In the lab, InN (wurtzite, P63mc) shows a density of 6810 kg/m³ (300 K). When B1 InN is calculated with r2SCAN, the density is 8.443 g/cm³, the mean distance to the nearest neighbour is 2.331 Å, the lattice constant a is 4.662 Å and the shortest distance from In to another atom is 2.331 Å.

We ran SevenNet-0 (machine-learned potential) on Fe₄NiTi₅ [P4/mmm] and found that its volume is 13 Å³/atom.